First-principles data

Crystal; Space group; Functional; Excess enthalpy over a mechanical mixture of Imm2 Zn₃S₂Te and Imm2 Cd₃S₂Te [meV atom⁻¹]
ZnCd2S2Te; Cm; Stillinger-Weber (force field); 13.71